First-principles data

Calculations on zinc on the cobalt site in Al₃Co₂ [I4/mmm] (1/10 substitution) with PBEsol+DMFT yield a largest persistent d-electron local moment in the paramagnet of 0.338 Bohr magnetons and a largest instantaneous d-shell moment m_inst of 1.352 Bohr magnetons.